DFT results

Cu2O(111) (clean surface), C atom (bonded to O and Mo, and to O and 2 Cu of the surface) of intact adsorbed Mo(CO)6, coverage 0.81 per nm²
functional: r²SCAN+rVV10
remark: another termination may be more stable; the surface is metastable, as it has a lower form; partly dissociated, with a bond stretched by over 18%; includes a rearrangement of the slab; a bond of the surface opens
bonded C–O distance: 1.27 Å
bonded C–Mo distance: 2.43 Å
C(adsorbate)-O(surface) bond distance: 1.32 Å
d_min(C_ads–Cu_surf): 2.00 Å
max. C-Cu bond length (adsorbate-substrate): 2.34 Å
height above the topmost non-hydrogen atom of the adsorbate-free surface: 0.3 Å

clean Al(111) surface, C atom (in C6MoO5; bonded to O and Mo; one of 5 alike) of reacted Mo(CO)6 (split into C6MoO5 (on Al) and O (on Al)), coverage 0.91 per nm²
functional: r²SCAN+rVV10
remark: other products may be lower
bonded C–O distance: 1.15 Å
bonded C–Mo distance: 2.04 Å
height above the topmost non-hydrogen atom of the adsorbate-free surface: 3.3 Å

HfO2 (Pca21), C on O's site next to Y on Hf's site, charge -1, at a 4-fold site of O, C1 symmetry
functional: PBEsol at r²SCAN's lattice
length of the defect's C-O bond: 1.575 Å

clean Ir(111) surface, C atom (in CO; bonded to O, and to Ir of the surface) of the adsorbed product of the step W(CO)6 → W(CO)5* + CO*, coverage 0.98 per nm²
functional: r²SCAN+rVV10
remark: the product may have lower forms
bonded C–O distance: 1.15 Å
C(adsorbate)-Ir(surface) bond distance: 1.84 Å
height above the topmost non-hydrogen atom of the adsorbate-free surface: 2.0 Å